DFT results

* ordered ZnSe0.2Te0.8 (R3m): r2SCAN a 4.265 Å, c-axis length 52.15 Å, mass per unit volume 5.556 g/cm^3, mean NN distance 2.586 Å, minimum nearest-neighbour distance 2.457 Å
* ordered MoSSe0.5Te0.5 (P3m1), neutral sulfur-on-selenium antisite defect (SSe), 24-atom cell, from the pure elements: LDA (remark: doubtful: it includes the strain energy of another functional's geometry) formation enthalpy -0.7 eV
* Rb3CuO2 (P21/c), neutral H interstitial, 24-atom cell: rSCAN total spin moment per cell 1 μ_B, highest spin moment of any atom 0.049 μ_B
* Ta3Ga2 (P4/mbm), lead-on-gallium substitution (PbGa), 1 in 12: PBEsol D(E) averaged from about 0.4 eV below to about 0.4 eV above E_F 0.365 states/eV per atom
* GaAl3As2SbP (Pm), neutral Ga-on-P antisite, 32-atom cell: LDA (remark: doubtful) total spin moment per cell 0.069 μ_B
* ZrCo6Si5Ge (P6mm): LDA (remark: doubtful: the average over energy may be far from the value at the Fermi level itself, and can even change the other way) D(E) averaged from about 0.4 eV below to about 0.4 eV above E_F 0.608 states/eV per atom
* ScN (I4/mmm), neutral nitrogen interstitial (N_i), under -3% of biaxial strain in the (001) plane, 32-atom cell: PBEsol total spin moment per cell 1.051 μ_B, highest spin moment of any atom 0.106 μ_B
* MoB4 (Immm), neutral B interstitial, 25-atom cell: r2SCAN D(E) averaged from about 0.4 eV below to about 0.4 eV above E_F 0.144 states/eV per atom
* Li5Mg (P-62m): RPBE D(E) averaged from about 0.2 eV below to about 0.2 eV above E_F 0.464 states/eV per atom
* La8Te (P-62m), neutral La vacancy (12-fold site), 27-atom cell: PBEsol mean outward NN displacement Δr around the defect -0.067 Å, greatest distance moved by any host atom 0.233 Å
* MgMnMo2N4(11-20) slab (P-3m1), 5.7 Å film: HSE03 magnetization M 0.4 μB per atom
* CaMgH4 (P2_1/m): r2SCAN+D4 (remark: doubtful: it includes the strain energy of another functional's geometry) formation enthalpy -0.5 eV atom⁻¹
* diamond cubic Si(1 1 1) slab (Fd-3m), 15.8 Å film, hydrogen-capped: PBE ionization energy 4.8 eV
* Sc3InN4 (Pmmm), Cd substituting for In, 1 in 4: PBE (remark: doubtful) computed max. energy gap near E_F 0.518 eV
* ordered HfGe0.5Si1.5(1 0 0) slab (C2), 6.6 Å film: r2SCAN work function Φ 4.1 eV
* ordered Sc0.75Ga0.25N(1 0 0) slab (I4/mmm), 6.7 Å film: PBE mean NN distance 2.175 Å, height difference between the highest and lowest nuclei in the film 4.427 Å, minimum nearest-neighbour distance 2.086 Å
* CuRh2N2Cl2 (R3m), neutral copper-on-rhodium antisite defect (CuRh) (site 2 of 2), 28-atom cell, from the pure elements: PBE (remark: doubtful: it includes the strain energy of another functional's geometry) formation enthalpy 0.7 eV
* MoGeSi (I4mm): PBEsol a 3.242 Å, c-axis length 8.002 Å
* SnSi3O8 (C2): r2SCAN ε(0) 5
* tungstenite (WS2) (P6_3/mmc), 2D slab, 1 layer: optB88-vdW cleavage energy E_cl 0.4 J m-2
* In2SeS (P63mc): r2SCAN+D3(BJ) a 3.946 Å, c-axis length 16.64 Å, mass per unit volume 5.041 g/cm^3, mean NN distance 2.582 Å, mean interlayer spacing ⟨d⟩ 8.321 Å
* ordered Cd0.25Hg0.5Zn0.25Te (I-4), bismuth-on-cadmium substitution (BiCd), 1 in 4: rev-vdW-DF2 computed max. energy gap near E_F 0.401 eV, computed gap between the highest occupied and lowest unoccupied levels 0.000 eV
* Si2GeN4(0 1 0) slab (P2_1/m), 4.4 Å film: PBEsol computed direct band gap 0.761 eV
* ordered In0.5Ga0.5P0.5As0.5, thin film exposing the (11-20) face, about 8 Å thick (on the ordered crystal's own axes): PBEsol E_vac − E_CBM 3.8 eV
* Ge2BiSb3Te8 (Pm), sheet, 1 layer: rev-vdW-DF2 (remark: doubtful) ionization energy 4.8 eV
* Na4ZrCO6(1 0 0) slab (C2), 14.0 Å film: PBE ionization energy 4.4 eV
* C54 TiSi2 (Fddd), (001) surface, 10.6 Å film: PBE D(E) averaged from about 0.2 eV below to about 0.2 eV above E_F 0.557 states/eV per atom
* Sc3In2N5 (Immm), (010) surface, 6.8 Å film: r2SCAN surface energy σ 1.2 J m-2
* GeBiSbTe4 (R3m), 2D slab, 1 layer: PBE (remark: doubtful) E_vac − E_CBM 4.7 eV
* cubic Laves phase YAl2: SCAN D(E) averaged from about 0.4 eV below to about 0.4 eV above E_F 0.471 states/eV per atom
* Al2O3 (Pnnm): PBEsol computed electronic band gap 3.3 eV [experimental value: Al2O3 (phase not stated): band gap 8.8 eV (direct)]
* ZrTiGeSi3 (C2), (100) surface, 8.6 Å film: LDA D(E) averaged from about 0.2 eV below to about 0.2 eV above E_F 0.457 states/eV per atom